Calculated properties

a free-standing (110) film of 6 cation layers cut from rutile (P42/mnm) TiO2, 2×1 cell, bare, doped with 2 Lu for Ti and 1 O vacancy per 38 Å² cell, dopants in the middle layers by PBEsol on r²SCAN+rVV10 geometries (remark: not checked against measurements) -> solution energy (taking up bixbyite Lu2O3 and giving off rutile TiO2) 1.102 eV per Lu, magnitude of the change on doping in the vacuum-level step 0.84 eV